2H-tungsten ditelluride (P6_3/mmc) (uniaxial [0001] strain of -1.6%) was studied in rVV10, where its lowest optical phonon at the zone centre (negative if imaginary) equals 23.43 cm⁻¹.
Within r2SCAN, Zn2AuHf (F-43m) is found to have a phonon-limited resistivity at 300 K of 30.3 μΩ cm.
Within HSE06, Al4BAs3Bi2 (R3m) (remark: doubtful: it includes the strain energy of another functional's geometry) is found to have a formation energy of -0.01 eV/atom.
Al3Ni2Ti (P4/mmm) was studied in MS-PBEl, where its volume equals 13.3 Å³/atom.